Simulation summary

Compound, Symmetry, Case, Theory, Strain normal to the (0001) plane [%]
GaAlO3, "R3c, rhombohedral", +1.6% biaxial strain in the (0001) plane, PBE, -0.908
TiMoSe2Te2, P-6m2, +0.8% biaxial strain in the (0001) plane, PBE+D3(BJ), -0.384
InGaS2, R3m, +1% biaxial strain in the (0001) plane, PBE+D3(BJ), -0.680
ordered Hf0.5Ti0.5C, "R-3m, rhombohedral", -0.75% biaxial strain in the (0001) plane, r2SCAN, 0.382
TiNb3Al2C2, P3m1, -1.2% biaxial strain in the (0001) plane, PBEsol, 0.835
3R-NbSe2, R3m, -3% biaxial strain in the (0001) plane, PBE+D3(BJ), 1.056
Mn2Co4GeSb, "R-3m, rhombohedral", -2% biaxial strain in the (0001) plane, LDA, 1.698
In2SSe2, "P-3m1, trigonal", -1% biaxial strain in the (0001) plane, r2SCAN+D3(BJ), 0.666
Mo3ReS8, "P-6m2, hexagonal", -1.5% biaxial strain in the (0001) plane, PBE+D3(BJ), 0.877
HfCd2, P63/mmc, -1% biaxial strain in the (0001) plane, PBEsol, 0.759
SnO2 (stannic oxide), "P6_3mc, hexagonal", +1.5% biaxial strain in the (0001) plane, PBE+D3(BJ), -2.231
AlBN2, "P3m1, trigonal", -2.4% biaxial strain in the (0001) plane, PBE, 0.804
ordered ZnS0.5Se0.5, "P3m1, trigonal", +1% biaxial strain in the (0001) plane, PBE, -0.557
BaPt5, "P6/mmm, hexagonal", +0.75% biaxial strain in the (0001) plane, r2SCAN, -0.607
3R-gallium(II) selenide, -, -3% biaxial strain in the (0001) plane, PBE+D3(BJ), 1.837
YScO3 (yttrium scandate), "P6_3/mmc, hexagonal", -1.5% biaxial strain in the (0001) plane, PBE, 1.393
ordered CdS0.5Se0.5, "R3m, rhombohedral", +0.5% biaxial strain in the (0001) plane, PBE, -0.415
AgAlSSe, "R3m, rhombohedral", +1.5% biaxial strain in the (0001) plane, PBE, -1.264
CuGe2SnO5, P3m1, +1.5% biaxial strain in the (0001) plane, rev-vdW-DF2, -2.108
ordered AlP0.5As0.5, "R-3m, rhombohedral", +1% biaxial strain in the (0001) plane, PBE, -0.914
KLiTa2O6, R3, -0.75% biaxial strain in the (0001) plane, PBEsol, 0.265
Hf4TiCN4, "R3m, rhombohedral", -4.5% biaxial strain in the (0001) plane, PBEsol, 3.627
beta-indium monoselenide, -, -3% biaxial strain in the (0001) plane, PBE+D3(BJ), 1.788
Cd2SeTe, P3m1, +0.8% biaxial strain in the (0001) plane, PBEsol, -0.672